wurtzite GaN with In on 8.33% of the cation sites, (0001) film at +1% biaxial strain, one quasi-random Ga44In4N48 cell; r²SCAN+rVV10 (remark: not checked against measurements); longitudinal acoustic velocity along c (open circuit): 7.76 km/s
water-induced Si–O bond rupture in the HSQ model compound SiH<sub>3</sub>–OSiH<sub>3</sub> in aqueous media, 3 further explicit waters, in pure water, associative path; LC-ωPBE-D3(BJ)/SMD//B3LYP-D4 (remark: this method missed its lab check; in ωB97M-V/SMD it lies below a neighboring minimum, so is no barrier from that side); ΔG(separated reactants → TS1) for Si-O formation with 2 H transfers at 25 °C: 83.7 kJ/mol; ΔG<sub>TS2</sub> (Si-O breaking + 2 H transfers, T = 25 °C, relative to the free reactants): 82.6 kJ/mol
gaseous Ti(OtBu)3, name: tris(tert-butoxo)titanium; ωB97M-V//ωB97X-D3(BJ); E(cation//cation) − E(cation//neutral): -0.41 eV; energy of the optimised anion relative to the vertically formed anion: -0.10 eV
surface reaction AlCl(ads) → Al(ads) + Cl(ads) on Co(0001); optB88-vdW//rev-vdW-DF2 (remark: this method puts whole depositions too far uphill); energy change of the surface reaction, each species adsorbed on its own: 0.48 eV
amorphous Si<sub>3</sub>N<sub>4</sub> with 4.3×10¹⁴ cm⁻² NH<sub>2</sub> and 4.3×10¹⁴ cm⁻² NH, reaction N-H* + HfCp2Cl2 → N-Hf(C5H5)2Cl* + HCl (HfCp2Cl2 = dichlorobis(cyclopentadienyl)hafnium) at a full inhibitor layer of acetylacetone (enol) (bound by Hacac + NH2* → C5H7O2* + NH3; 3.4 per nm²), less one molecule per cell,, 1.16 nm² cell, gas at 10 Pa; transition-state theory on r²SCAN+rVV10 (remark: not checked against measurements; from a constrained structure, not a true saddle; its edge-sharing tetrahedra may be unusually reactive; one patch of a glass that a learned potential made; the products lie above the transition state; the slab has a lower form; with estimated vibrations); log10 of the site-normalized net reaction rate in s⁻¹ at 150 °C, with competing channels neglected: -24.1; log10 of the site-normalized net reaction rate in s⁻¹ at 250 °C, with competing channels neglected: -19.7; log10 of the site-normalized net reaction rate in s⁻¹ at 350 °C, with competing channels neglected: -16.9
TaSi<sub>2</sub> in P6<sub>4</sub>22, (10-12)-oriented surface, outer planes as cut: TaSi/Si/Si/Si at depths of 0.0/0.4/0.8/0.9 Å; r²SCAN+rVV10//rev-vdW-DF2 (remark: not checked against measurements); specific surface energy (at mid-range chemical potentials): 2.96 J/m2
free pair of neutral boron and palladium atoms, lowest electronic state found, spin-unrestricted; scalar-relativistic r²SCAN; number of excess majority-spin electrons at a distance of 1.5 Å: 1
cleavage of the Ge–Si bond by HF in water for the GeH<sub>2</sub>(SiH<sub>3</sub>)-SiH<sub>3</sub> cluster model of SiGe, 3 further explicit waters, etchant at 1 mol/L, direct path with no adduct; LC-ωPBE-D3(BJ)/SMD//B3LYP-D4 (remark: this method missed its lab check; ωB97M-V's barriers for Ge and SiGe are far above those from measured etch rates); overall free-energy barrier ΔG‡ (25 °C, largest climb from the reactants or any earlier minimum): 180.8 kJ/mol; log10(k<sub>Eyring</sub>/s⁻¹) per bond at 25 °C with 1 mol/L etchant: -18.9
reaction MoO2Cl2* + H* → MoO2Cl* + HCl* on Si-terminated tetragonal MoSi2(112) precovered with 7.3 H per nm², 1.24 nm² cell; rev-vdW-DF2 (remark: this method missed its lab check on clean surfaces' barriers; the surface itself rearranges; the layer rearranges into a higher form than its reference, and a lower one may exist; an adsorbed state may be short-lived; it may split as it lands; the barrier may be far too high, as the path may not begin at the reactant's lowest pose); E<sub>a</sub> relative to separately adsorbed reactants: 2.59 eV
gas-phase unimolecular decomposition of the Nb(OH)4 cation to the Nb(OH)3 cation and neutral OH; ωB97M-V//ωB97X-D3(BJ) (remark: not checked against measurements); energy change on dissociation at 0 K: 4.97 eV
free pair of neutral phosphorus and bromine atoms, lowest electronic state found, relative to the separate atoms; scalar-relativistic LDA (remark: not checked against measurements); two-body interaction energy at 1.1 Å separation: 63.89 eV; two-body interaction energy at 1.2 Å separation: 40.74 eV; two-body interaction energy at 1.3 Å separation: 24.88 eV; two-body interaction energy at 1.4 Å separation: 14.23 eV; two-body interaction energy at 1.5 Å separation: 7.206 eV; two-body interaction energy at 1.6 Å separation: 2.655 eV
WC in P-6m2, WC-type structure, in tension along [2-1-10], other stresses relaxed; PBEsol (remark: the same calculation in r2SCAN missed its lab check); tensile σ<sub>ideal</sub> (first true-stress peak): 66.3 GPa